Relaxed structures from a DFT study of interstitial H near the interface of amorphous Al2O3 on monolayer WSe2

They can include metastable forms and reference structures, such as a clean host or a free molecule. Learned potentials proposed many of the starting structures, and made any amorphous part.

A periodic cell (Al64H9O100Se32W16, charge -1), relaxed in r2SCAN+rVV10:
221
Lattice="13.1978 0 0 0 11.4296 0 0 0 19.3007" pbc="T T T"
Se 4.044 1.105 1.511
Se 7.359 1.111 1.507
Se 10.656 1.102 1.549
Se 2.393 3.949 1.524
Se 5.701 3.948 1.519
Se 0.742 6.813 1.53
Se 4.052 6.792 1.49
Se 7.361 6.799 1.502
Se 10.651 6.828 1.544
Se 2.393 9.674 1.499
Se 5.7 9.676 1.479
Se 9.009 9.676 1.504
Se 12.297 9.683 1.523
Se 0.768 1.09 1.556
Se 8.997 3.968 1.55
Se 12.292 3.984 1.582
W 4.054 8.707 3.144
W 2.416 0.14 3.192
W 5.702 0.15 3.164
W 8.991 0.146 3.184
W 12.307 0.145 3.208
W 0.761 3.006 3.217
W 4.047 3.004 3.191
W 7.348 3.003 3.196
W 10.64 3.007 3.218
W 2.411 5.854 3.18
W 5.704 5.859 3.175
W 8.999 5.87 3.204
W 12.292 5.88 3.221
W 0.753 8.726 3.182
W 7.343 8.715 3.151
W 10.649 8.728 3.196
Se 0.769 6.821 4.847
Se 4.059 6.816 4.832
Se 7.337 6.831 4.846
Se 2.428 9.648 4.83
Se 5.689 9.666 4.811
Se 8.968 9.662 4.827
Se 0.767 1.091 4.865
Se 4.065 1.094 4.854
Se 7.339 1.092 4.853
Se 10.637 1.087 4.868
Se 2.411 3.962 4.874
Se 5.697 3.961 4.858
Se 8.984 3.959 4.878
Se 12.299 3.962 4.888
Se 10.639 6.835 4.88
Se 12.305 9.672 4.865
H 1.489 7.586 7.064
H 1.73 11.199 7.204
H 9.584 6.233 7.454
O 12.354 0.533 7.686
H 7.449 8.392 7.759
O 6.979 9.245 7.769
O 9.726 10.201 7.787
O 1.507 10.507 7.841
O 1.434 2.144 7.92
O 9.491 5.407 7.934
O 1.387 7.595 8.028
Al 10.643 0.329 8.087
O 6.896 6.089 8.132
O 6.605 0.352 8.244
O 9.117 1.082 8.187
O 4.257 7.446 8.165
O 11.701 3.207 8.337
O 7.102 3.342 8.302
O 12.071 5.968 8.343
O 4.303 1.868 8.407
O 12.162 8.913 8.354
Al 8.027 10.797 8.358
Al 12.995 2.116 8.454
O 4.428 4.666 8.53
Al 5.356 8.872 8.538
O 4.239 10.228 8.634
Al 13.025 10.51 8.612
Al 5.406 3.225 8.7
Al 12.917 7.345 8.744
Al 10.951 4.706 8.839
Al 7.972 4.921 8.809
Al 5.394 6.23 8.904
Al 5.074 0.345 8.992
Al 2.632 1.942 9.104
Al 8.312 2.298 9.085
Al 2.769 7.27 9.105
Al 10.589 9.365 9.077
Al 2.471 10.212 9.4
O 9.35 3.668 9.524
O 11.37 10.958 9.657
O 2.344 5.761 9.87
O 5.997 7.977 9.877
O 9.757 8.145 9.918
O 2.722 0.41 10.047
O 0.748 10.008 10.046
O 8.292 10.408 10.089
O 13.172 1.652 10.216
Al 3.64 4.528 10.212
O 2.92 8.611 10.274
O 2.488 3.115 10.448
O 5.301 3.315 10.521
O 0.189 7.352 10.477
O 7.759 1.674 10.594
O 5.115 0.568 10.735
O 7.609 4.961 10.651
O 10.648 5.46 10.658
O 4.943 5.856 10.652
Al 11.959 0.66 11.149
Al 1.032 5.883 11.121
Al 8.516 8.929 11.174
O 0.067 4.372 11.256
Al 9.236 4.379 11.252
Al 10.68 7.193 11.318
Al 8.586 0.203 11.437
Al 0.024 9.121 11.409
Al 6.203 1.738 11.53
Al 0.904 2.696 11.532
Al 5.763 7.59 11.543
O 10.25 0.931 11.6
Al 6.04 4.666 11.601
Al 3.54 0.532 11.698
O 11.515 8.749 11.709
O 9.077 7.417 12.038
Al 3.013 8.592 12.078
O 6.889 8.879 12.127
O 10.447 3.424 12.161
Al 11.738 4.658 12.177
O 12.627 10.758 12.249
O 9.219 10.085 12.353
O 7.073 0.404 12.522
O 2.023 6.135 12.491
O 3.62 10.292 12.474
O 1.851 0.944 12.552
O 12.555 1.779 12.627
O 6.622 3.208 12.637
O 1.326 8.8 12.608
O 6.457 6.269 12.656
O 11.672 6.399 12.677
O 4.407 7.701 12.683
O 4.278 1.811 12.822
O 4.529 4.665 12.988
O 1.78 3.396 13.087
O 8.745 5.027 13.121
Al 10.869 9.931 13.054
Al 10.585 1.856 13.203
Al 8.108 6.662 13.201
Al 0.295 0.441 13.498
Al 2.624 5.033 13.72
O 8.739 2.118 13.752
O 12.222 4.205 13.824
Al 5.032 6.319 13.838
Al 7.086 9.473 13.806
Al 2.723 1.899 13.911
Al 5.201 3.115 13.904
Al 7.987 3.695 13.95
O 10.817 0.024 14.026
Al 7.521 0.905 14.129
Al 3.901 10.329 14.228
Al 11.813 7.004 14.313
Al 0.482 3.507 14.409
O 7.801 7.896 14.428
O 10.97 8.622 14.382
Al 1.185 8.911 14.359
O 5.514 9.857 14.736
O 0.473 10.494 14.73
O 7.908 10.741 14.724
O 6.532 4.237 14.837
O 3.576 6.105 14.79
O 3.273 0.416 14.914
O 6.131 1.713 14.902
O 0.893 1.805 14.862
O 2.874 9.032 14.915
O 10.969 2.249 14.978
O 3.648 3.159 14.953
O 0.209 7.58 14.994
O 1.397 4.873 15.061
Al 11.186 3.989 15.294
O 11.05 5.853 15.439
O 5.834 6.721 15.569
Al 10.579 0.571 15.71
O 9.327 4.088 15.82
Al 10.553 8.887 16.131
O 12.778 3.572 16.244
Al 7.562 7.536 16.186
O 8.85 1.123 16.319
Al 4.242 6.378 16.382
O 12.171 0.453 16.545
Al 6.526 4.711 16.526
O 9.421 7.618 16.545
O 9.872 10.417 16.513
Al 8.145 10.794 16.499
Al 5.614 9.896 16.624
Al 0.162 10.53 16.565
Al 3.113 0.499 16.695
Al 6.015 1.655 16.677
Al 0.177 1.807 16.652
Al 3.579 3.444 16.724
Al 0.862 4.809 16.738
Al 9.645 5.842 16.66
Al 0.219 7.766 16.832
Al 3.058 8.832 16.776
O 7.242 9.157 16.843
Al 8.846 2.748 16.939
H 4.881 8.42 16.893
O 12.135 9.015 16.908
O 4.777 4.75 17.03
O 7.785 5.874 16.951
O 1.325 9.178 17.04
O 6.5 0.024 17.078
O 1.408 0.514 17.119
O 3.899 10.419 17.12
O 4.275 1.836 17.165
O 7.059 3.048 17.207
O 3.016 7.168 17.279
O 1.995 3.622 17.383
O 0.154 6.188 17.498
O 10.526 5.352 18.107
H 11.453 5.646 18.079
O 10.1 2.789 18.16
H 11.63 2.302 18.297
H 10.327 3.748 18.317
O 12.636 2.144 18.386
H 12.978 2.925 18.847

A periodic cell (Al64H9O100Se32W16, charge -1), relaxed in r2SCAN+rVV10:
221
Lattice="13.1978 0 0 0 11.4296 0 0 0 19.3007" pbc="T T T"
Se 4.095 1.041 1.533
Se 7.408 1.046 1.53
Se 5.75 3.881 1.546
Se 4.101 6.72 1.52
Se 7.412 6.73 1.528
Se 2.444 9.605 1.524
Se 5.753 9.607 1.502
Se 9.059 9.607 1.527
Se 12.346 9.616 1.547
Se 0.817 1.025 1.579
Se 10.705 1.039 1.572
Se 2.443 3.884 1.553
Se 9.045 3.904 1.579
Se 12.34 3.92 1.608
Se 0.792 6.744 1.559
Se 10.702 6.764 1.578
W 2.468 0.075 3.212
W 5.751 0.082 3.184
W 9.04 0.078 3.206
W 12.356 0.079 3.231
W 0.81 2.94 3.243
W 4.097 2.937 3.218
W 7.397 2.937 3.223
W 10.689 2.942 3.243
W 2.46 5.788 3.212
W 5.754 5.793 3.203
W 9.049 5.805 3.233
W 4.107 8.637 3.166
W 7.393 8.648 3.175
W 0.802 8.658 3.206
W 10.7 8.665 3.223
W 12.344 5.814 3.252
Se 2.48 9.582 4.85
Se 5.737 9.6 4.831
Se 0.818 1.024 4.888
Se 4.116 1.025 4.878
Se 7.388 1.022 4.875
Se 10.683 1.021 4.888
Se 2.46 3.893 4.903
Se 5.746 3.894 4.885
Se 9.034 3.892 4.906
Se 12.348 3.895 4.915
Se 0.817 6.755 4.879
Se 4.111 6.751 4.862
Se 7.387 6.766 4.874
Se 10.69 6.771 4.909
Se 9.017 9.596 4.852
Se 12.356 9.608 4.89
H 1.56 7.673 7.119
H 1.788 11.149 7.179
H 9.537 6.279 7.455
O 12.332 0.551 7.668
H 7.433 8.453 7.772
O 6.947 9.297 7.764
O 9.694 10.231 7.785
O 1.52 10.5 7.84
O 1.407 2.165 7.922
O 9.443 5.435 7.903
Al 10.616 0.354 8.082
O 6.842 6.094 8.097
O 1.383 7.612 8.068
O 6.586 0.419 8.231
O 9.091 1.112 8.169
O 4.218 7.494 8.228
O 11.666 3.22 8.308
O 7.052 3.369 8.285
O 12.023 5.979 8.257
O 12.123 8.927 8.34
Al 7.996 10.839 8.344
O 4.263 1.891 8.402
Al 12.967 2.138 8.443
O 4.368 4.685 8.52
Al 5.343 8.902 8.577
Al 13.012 10.522 8.551
Al 5.358 3.251 8.691
Al 12.88 7.341 8.692
O 4.226 10.255 8.66
Al 10.911 4.724 8.79
Al 7.931 4.944 8.783
Al 5.346 6.237 8.874
Al 5.053 0.377 8.983
Al 2.598 1.955 9.113
Al 8.257 2.315 9.059
Al 10.551 9.389 9.082
Al 2.742 7.342 9.212
O 9.315 3.683 9.481
Al 2.447 10.227 9.46
O 11.329 10.995 9.643
O 2.325 5.811 9.943
O 6.057 8.011 9.878
O 9.657 8.167 9.864
O 0.689 10.061 10.009
O 2.693 0.439 10.072
O 8.227 10.46 10.08
O 13.131 1.702 10.215
Al 3.605 4.556 10.215
O 2.447 3.149 10.439
O 0.104 7.346 10.427
O 2.888 8.667 10.376
O 5.269 3.356 10.515
O 7.729 1.734 10.595
O 7.594 4.983 10.633
O 10.607 5.483 10.613
O 4.936 5.884 10.624
O 5.102 0.613 10.716
Al 11.923 0.693 11.133
Al 9.218 4.386 11.202
Al 0.99 5.944 11.162
Al 8.432 8.975 11.16
O 0.031 4.418 11.263
Al 10.591 7.217 11.26
Al 13.108 9.135 11.292
Al 8.544 0.247 11.424
Al 6.157 1.791 11.522
Al 0.868 2.753 11.51
Al 5.738 7.617 11.525
O 10.217 0.974 11.596
Al 6.024 4.719 11.577
O 11.409 8.789 11.608
Al 3.551 0.534 11.715
O 9.001 7.453 12.004
O 10.42 3.455 12.146
Al 11.7 4.694 12.173
O 6.818 8.932 12.163
O 12.545 10.78 12.236
Al 2.938 8.628 12.311
O 9.171 10.131 12.327
O 7.038 0.462 12.513
O 1.125 8.788 12.46
O 3.676 10.347 12.486
O 1.858 0.909 12.594
O 12.558 1.806 12.639
O 6.587 3.271 12.631
O 1.933 6.162 12.575
O 11.59 6.435 12.643
O 4.396 7.658 12.631
O 6.437 6.283 12.653
O 4.275 1.877 12.795
O 4.472 4.717 13
Al 10.824 9.972 13
O 1.752 3.39 13.074
O 8.735 5.069 13.147
Al 10.553 1.886 13.197
Al 8.076 6.697 13.201
Al 0.294 0.426 13.477
O 8.709 2.165 13.765
O 12.194 4.26 13.833
Al 2.597 5.039 13.752
Al 4.969 6.374 13.817
Al 2.725 1.905 13.909
Al 5.162 3.165 13.893
Al 7.92 3.73 13.897
Al 6.976 9.478 13.852
O 10.771 0.046 14.015
Al 7.488 0.944 14.111
Al 1.058 8.841 14.196
O 2.786 8.773 14.224
Al 11.753 7.003 14.282
O 10.935 8.638 14.322
Al 3.75 10.262 14.288
Al 0.441 3.478 14.372
O 7.795 7.95 14.429
O 0.477 10.445 14.726
O 7.801 10.771 14.747
O 3.371 0.482 14.913
O 0.899 1.797 14.878
O 6.128 1.771 14.905
O 3.629 3.196 14.945
O 6.51 4.284 14.854
O 3.547 6.105 14.868
O 5.392 9.829 14.888
O 10.966 2.276 14.957
O 0.144 7.552 14.978
O 1.368 4.826 15.067
Al 11.175 4.012 15.316
O 11.053 5.893 15.482
O 5.822 6.86 15.527
Al 10.615 0.601 15.695
O 9.368 4.126 15.903
H 2.81 10.088 15.895
Al 10.516 8.891 16.065
Al 7.522 7.564 16.177
O 8.914 1.153 16.33
O 12.744 3.546 16.266
Al 4.327 6.441 16.377
O 12.207 0.445 16.531
O 9.38 7.645 16.531
O 9.875 10.425 16.477
Al 8.188 10.865 16.493
Al 6.543 4.69 16.559
Al 0.168 10.489 16.557
Al 3.191 0.393 16.693
Al 6.03 1.723 16.675
Al 0.245 1.779 16.662
Al 3.576 3.438 16.714
Al 0.836 4.739 16.73
Al 9.623 5.869 16.683
Al 5.69 10.087 16.682
Al 0.131 7.729 16.799
O 12.093 9.003 16.85
O 7.161 9.164 16.903
Al 8.895 2.766 16.972
O 4.775 4.781 17.031
O 7.746 5.909 16.951
O 6.604 0.134 17.103
O 1.463 0.437 17.122
O 4.295 1.839 17.155
O 7.097 3.071 17.233
O 1.244 9.067 17.242
Al 2.984 9.141 17.183
O 1.982 3.567 17.378
O 3.778 7.669 17.409
O 0.305 6.183 17.502
O 4.17 10.469 17.558
O 10.152 2.786 18.194
O 10.474 5.404 18.159
H 11.397 5.692 18.177
H 11.708 2.282 18.317
O 12.707 2.096 18.4
H 10.356 3.743 18.364
H 13.074 2.846 18.89

A periodic cell (Al64H9O100Se32W16, charge +1), relaxed in r2SCAN+rVV10:
221
Lattice="13.1978 0 0 0 11.4296 0 0 0 19.3007" pbc="T T T"
Se 0.816 1.029 1.547
Se 4.099 1.04 1.489
Se 7.422 1.048 1.491
Se 10.717 1.041 1.548
Se 2.445 3.886 1.51
Se 5.762 3.883 1.503
Se 9.058 3.903 1.55
Se 4.111 6.724 1.474
Se 7.426 6.732 1.487
Se 0.796 6.75 1.527
Se 10.714 6.767 1.546
Se 2.445 9.611 1.483
Se 5.761 9.611 1.455
Se 9.075 9.613 1.492
Se 12.354 9.622 1.521
Se 12.344 3.927 1.592
W 5.759 0.086 3.14
W 4.112 8.643 3.12
W 7.403 8.652 3.131
W 2.474 0.077 3.172
W 9.048 0.08 3.174
W 12.364 0.081 3.208
W 0.819 2.943 3.211
W 4.104 2.939 3.17
W 7.405 2.938 3.185
W 10.696 2.942 3.222
W 2.471 5.791 3.168
W 5.764 5.795 3.158
W 9.058 5.807 3.199
W 12.353 5.82 3.226
W 0.812 8.664 3.175
W 10.708 8.668 3.192
Se 4.125 1.03 4.831
Se 7.391 1.024 4.836
Se 5.75 3.897 4.84
Se 0.838 6.761 4.842
Se 4.123 6.755 4.813
Se 7.392 6.771 4.83
Se 2.495 9.587 4.811
Se 5.743 9.603 4.782
Se 9.021 9.598 4.817
Se 0.832 1.027 4.857
Se 10.687 1.018 4.867
Se 2.475 3.897 4.859
Se 9.036 3.894 4.872
Se 12.36 3.897 4.887
Se 10.695 6.775 4.877
Se 12.365 9.607 4.863
H 1.662 10.998 7.016
H 1.397 7.371 7.072
H 9.602 6.211 7.324
O 12.318 0.512 7.685
H 7.409 8.489 7.674
O 6.917 9.326 7.744
O 9.66 10.189 7.808
O 1.435 10.46 7.785
O 9.481 5.431 7.872
Al 10.594 0.318 8.033
O 1.379 2.183 7.954
O 1.322 7.513 8.033
O 6.836 6.116 8.1
O 9.082 1.084 8.184
O 4.199 7.466 8.181
O 6.589 0.46 8.258
O 11.636 3.177 8.288
O 7.075 3.391 8.261
O 4.24 1.894 8.387
Al 12.938 2.109 8.435
O 12.06 5.928 8.383
O 12.082 8.869 8.415
Al 7.973 10.84 8.355
O 4.346 4.668 8.493
Al 5.302 8.908 8.496
Al 5.366 3.236 8.606
O 4.199 10.281 8.562
Al 12.96 10.469 8.561
Al 7.962 4.965 8.714
Al 10.912 4.682 8.787
Al 5.32 6.218 8.831
Al 12.873 7.314 8.792
Al 5.037 0.38 8.95
Al 8.269 2.322 9.04
Al 2.586 1.964 9.11
Al 2.706 7.309 9.118
Al 10.505 9.362 9.112
Al 2.414 10.285 9.308
O 9.344 3.683 9.478
O 11.3 10.964 9.648
O 5.973 8.061 9.858
O 9.637 8.183 9.998
O 0.686 10.067 10.017
O 2.676 0.434 10.055
O 2.386 5.857 10.057
O 8.191 10.448 10.106
O 13.082 1.718 10.248
Al 3.617 4.524 10.188
O 2.859 8.73 10.185
O 2.44 3.145 10.476
O 5.303 3.318 10.452
O 0.207 7.391 10.522
O 7.736 1.769 10.593
O 7.674 5.042 10.566
O 4.96 5.806 10.613
O 5.081 0.572 10.698
O 10.595 5.519 10.675
Al 11.895 0.633 11.078
Al 9.253 4.389 11.2
Al 8.437 8.99 11.229
O 0.039 4.462 11.258
Al 1.036 5.958 11.265
Al 8.533 0.26 11.406
Al 6.174 4.667 11.39
Al 10.54 7.243 11.372
Al 13.162 9.141 11.364
Al 6.144 1.761 11.488
Al 0.812 2.802 11.485
Al 5.757 7.676 11.492
O 10.222 0.992 11.572
Al 3.538 0.527 11.7
O 11.454 8.787 11.714
Al 2.967 8.815 11.944
O 10.459 3.474 12.166
Al 11.704 4.767 12.173
O 8.958 7.479 12.175
O 6.823 8.89 12.248
O 12.579 10.798 12.217
O 9.186 10.163 12.344
O 4.222 7.698 12.403
O 7.035 0.485 12.491
O 3.733 10.305 12.521
O 1.903 0.748 12.633
O 6.489 3.304 12.604
O 6.302 6.246 12.596
O 1.311 8.841 12.557
O 12.649 1.837 12.718
O 11.58 6.484 12.68
O 4.243 1.807 12.792
O 1.874 6.05 12.782
O 8.633 5.03 13.093
Al 10.809 9.972 13.068
Al 10.461 1.889 13.159
O 1.554 3.258 13.195
O 4.131 4.623 13.155
Al 4.63 6.256 13.328
Al 7.951 6.642 13.288
Al 0.345 0.296 13.476
O 8.693 2.173 13.727
O 12.274 4.388 13.816
Al 2.382 4.717 13.786
Al 5.108 3.07 13.893
Al 7.847 3.709 13.893
O 10.788 0.107 13.995
Al 2.659 1.74 13.983
Al 7.045 9.367 13.961
Al 7.503 0.906 14.103
Al 13.07 2.875 14.207
Al 11.727 7.068 14.308
Al 1.147 8.826 14.32
Al 3.927 10.247 14.298
O 10.875 8.672 14.406
O 7.549 7.745 14.644
O 0.408 10.381 14.719
O 7.853 10.738 14.712
O 11.147 2.36 14.816
O 6.45 4.288 14.848
O 0.919 1.585 14.898
O 6.14 1.755 14.873
O 3.618 2.966 14.928
H 4.959 7.75 14.943
O 2.819 8.974 14.927
O 5.481 9.615 14.871
O 3.361 0.314 14.999
O 4.663 6.813 14.972
O 0.15 7.53 14.973
Al 11.193 4.137 15.282
O 10.97 5.943 15.445
O 2.259 5.004 15.532
Al 10.696 0.616 15.703
O 9.373 4.091 15.866
O 12.859 3.592 16.048
O 8.935 1.194 16.208
Al 10.497 8.911 16.181
O 12.276 0.541 16.547
Al 7.573 7.662 16.54
O 9.952 10.512 16.463
Al 8.223 10.929 16.483
Al 3.409 3.546 16.578
Al 6.547 4.559 16.576
Al 0.151 10.531 16.568
Al 5.96 1.655 16.658
Al 0.919 4.726 16.664
Al 9.589 5.841 16.675
O 9.405 7.627 16.686
Al 3.245 0.409 16.79
Al 0.473 1.852 16.786
Al 4.503 6.575 16.788
Al 0.117 7.707 16.827
Al 2.883 8.854 16.789
Al 5.782 9.74 16.805
O 7.686 5.862 16.878
O 12.073 8.973 16.925
O 6.485 0.052 17.031
Al 8.888 2.75 16.962
O 4.788 4.804 16.978
O 5.753 7.818 17.024
O 7.534 9.373 16.991
O 1.212 9.126 17.065
O 4.014 10.202 17.146
O 1.524 0.367 17.166
O 4.256 1.88 17.162
O 7.089 2.982 17.219
O 1.801 3.239 17.301
O 0.194 6.101 17.421
O 3.093 7.279 17.372
O 10.473 5.304 18.1
H 11.379 5.646 18.149
O 10.145 2.725 18.162
H 11.7 2.265 18.269
H 10.358 3.682 18.344
O 12.707 2.205 18.366
H 12.974 2.96 18.912

A periodic cell (Al64H9O100Se32W16, charge +1), relaxed in r2SCAN+rVV10:
221
Lattice="13.1978 0 0 0 11.4296 0 0 0 19.3007" pbc="T T T"
Se 4.008 1.043 1.509
Se 7.326 1.052 1.517
Se 2.351 3.89 1.528
Se 5.668 3.886 1.524
Se 4.015 6.728 1.49
Se 7.328 6.735 1.513
Se 0.698 6.753 1.545
Se 2.353 9.611 1.499
Se 5.666 9.614 1.481
Se 8.974 9.616 1.518
Se 12.254 9.625 1.538
Se 0.722 1.03 1.567
Se 10.619 1.046 1.57
Se 8.962 3.909 1.574
Se 12.245 3.927 1.606
Se 10.611 6.773 1.571
W 4.018 8.643 3.141
W 2.381 0.079 3.188
W 5.664 0.088 3.165
W 8.952 0.084 3.199
W 12.269 0.083 3.225
W 0.723 2.947 3.228
W 4.01 2.943 3.19
W 7.309 2.943 3.209
W 10.601 2.947 3.244
W 2.376 5.795 3.184
W 5.664 5.798 3.18
W 8.959 5.811 3.225
W 12.252 5.821 3.242
W 0.715 8.669 3.189
W 7.304 8.653 3.158
W 10.611 8.672 3.216
Se 4.022 6.756 4.834
Se 2.399 9.587 4.824
Se 5.646 9.604 4.811
Se 8.922 9.599 4.838
Se 0.739 1.031 4.871
Se 4.027 1.033 4.851
Se 7.295 1.029 4.861
Se 10.598 1.02 4.889
Se 2.378 3.902 4.877
Se 5.652 3.9 4.863
Se 8.941 3.899 4.897
Se 12.266 3.902 4.907
Se 0.739 6.762 4.85
Se 7.292 6.772 4.856
Se 10.6 6.778 4.9
Se 12.272 9.611 4.882
H 1.343 7.349 7.008
H 1.643 11.018 6.98
H 9.568 6.221 7.371
O 12.346 0.527 7.674
H 7.429 8.434 7.733
O 9.691 10.187 7.745
O 1.435 10.469 7.746
O 6.95 9.281 7.776
O 1.374 2.228 7.943
O 9.46 5.436 7.915
Al 10.614 0.325 7.954
O 1.307 7.514 7.969
O 9.104 1.085 8.124
O 4.215 7.441 8.143
O 6.604 0.412 8.241
O 7.122 3.378 8.23
O 6.829 6.121 8.168
O 11.626 3.173 8.319
Al 8.007 10.827 8.333
O 4.271 1.899 8.352
O 12.052 5.921 8.382
O 12.114 8.865 8.396
Al 12.944 2.126 8.465
O 4.4 4.658 8.541
Al 5.309 8.88 8.477
O 4.221 10.268 8.536
Al 12.974 10.473 8.541
Al 5.42 3.233 8.608
Al 10.899 4.685 8.814
Al 7.943 4.961 8.776
Al 12.888 7.296 8.777
Al 5.05 0.377 8.927
Al 5.325 6.244 8.934
Al 8.331 2.331 9.006
Al 2.701 7.264 9.026
Al 2.608 1.974 9.058
Al 10.527 9.362 9.053
Al 2.435 10.278 9.241
O 9.35 3.697 9.514
O 11.307 10.957 9.607
O 2.349 5.773 9.893
O 5.917 8.004 9.865
O 2.702 0.432 9.978
O 9.709 8.169 9.958
O 0.699 10.077 10.001
O 2.823 8.705 10.087
O 8.314 10.438 10.076
Al 3.619 4.461 10.211
O 13.098 1.696 10.267
O 5.402 3.258 10.429
O 7.83 1.698 10.535
O 2.482 3.071 10.499
O 0.248 7.342 10.51
O 7.606 4.984 10.618
O 5.111 0.596 10.678
O 10.617 5.501 10.681
O 4.804 5.801 10.694
Al 11.904 0.592 11.018
Al 9.231 4.402 11.238
Al 1.119 5.871 11.19
Al 8.547 8.999 11.201
O 0.106 4.408 11.321
Al 10.597 7.23 11.345
Al 13.19 9.111 11.327
Al 8.619 0.248 11.393
Al 6.261 1.754 11.408
Al 6.069 4.63 11.526
Al 3.533 0.644 11.616
O 10.284 0.987 11.602
Al 0.886 2.69 11.577
Al 5.828 7.824 11.552
O 11.495 8.788 11.694
Al 2.945 8.909 11.826
O 9 7.477 12.113
O 10.466 3.478 12.187
Al 11.736 4.746 12.172
O 6.915 9.029 12.173
O 12.604 10.819 12.212
O 4.244 7.895 12.311
O 9.254 10.161 12.364
O 3.599 10.432 12.421
O 7.112 0.46 12.467
O 1.814 0.994 12.501
O 6.285 6.353 12.531
O 1.324 8.789 12.52
O 6.657 3.187 12.595
O 2.282 5.886 12.552
O 4.453 4.388 12.664
Al 4.169 6.165 12.692
O 11.635 6.482 12.66
O 4.233 1.77 12.833
O 12.655 1.909 12.785
O 8.665 5.054 13.076
Al 10.895 9.988 13.062
Al 10.554 1.906 13.186
Al 7.933 6.65 13.178
O 1.604 3.394 13.358
Al 0.308 0.363 13.493
O 8.775 2.163 13.805
Al 5.196 3.085 13.8
O 12.27 4.423 13.846
Al 2.669 1.841 13.93
Al 7.931 3.717 13.906
Al 7.139 9.474 13.876
O 10.874 0.103 14.035
Al 2.674 4.737 14.02
Al 7.525 0.946 14.072
Al 3.915 10.335 14.162
Al 13.145 2.959 14.255
Al 11.794 7.05 14.29
Al 1.197 8.843 14.286
O 3.939 6.075 14.427
O 10.979 8.679 14.383
O 7.658 7.836 14.503
O 5.524 9.853 14.721
O 0.457 10.393 14.683
O 3.635 3.168 14.846
O 6.519 4.309 14.808
O 2.887 9.022 14.826
O 7.909 10.801 14.754
O 3.304 0.373 14.927
O 0.926 1.591 14.917
O 6.146 1.761 14.854
O 11.19 2.369 14.877
O 0.247 7.494 14.934
H 5.776 6.878 15.052
Al 11.225 4.161 15.313
O 11.07 5.994 15.505
Al 10.72 0.643 15.734
O 2.317 5.042 15.846
O 9.453 4.141 15.87
O 5.808 6.825 16.019
O 12.893 3.623 16.084
Al 10.569 8.912 16.138
Al 3.987 6.123 16.179
O 9.022 1.214 16.337
Al 7.607 7.58 16.339
Al 6.496 4.78 16.519
Al 5.765 10.127 16.52
Al 0.193 10.481 16.544
O 9.949 10.469 16.5
Al 8.265 10.946 16.515
O 12.297 0.483 16.561
Al 6.024 1.795 16.634
Al 3.422 3.418 16.638
O 9.414 7.69 16.611
Al 3.206 0.41 16.712
Al 9.673 5.894 16.721
Al 3.002 8.85 16.654
Al 0.455 1.789 16.807
Al 0.185 7.675 16.791
O 4.718 4.63 16.946
Al 0.916 4.658 16.851
O 12.154 8.964 16.886
O 7.218 9.236 16.884
O 6.599 0.184 17.034
Al 8.903 2.833 16.98
O 7.842 5.87 16.969
O 1.317 9.065 16.974
O 4.062 10.259 17.033
O 4.271 1.823 17.08
O 1.521 0.304 17.166
O 7.108 3.119 17.169
O 3.435 7.342 17.221
O 1.797 3.096 17.339
O 0.255 6.113 17.505
O 10.577 5.404 18.145
O 10.145 2.837 18.21
H 11.5 5.7 18.161
H 11.637 2.321 18.274
O 12.649 2.187 18.358
H 10.375 3.787 18.395
H 12.957 2.855 18.988
